Computed values

At the diffusion Monte Carlo level, rock-salt CaS in Fm-3m (on the r2SCAN structure) shows a cohesive energy of 4.80 eV atom⁻¹. Measurements on it find a cohesive energy of 228 kcal/mol (298 K).

At the r2SCAN meta-GGA level, tetragonal SnF4 in I4/mmm shows a cohesive energy of 3.98 eV atom⁻¹. As measured, SnF4 (I4/mmm) has a cohesive energy of 3.69 eV per atom (heats of formation).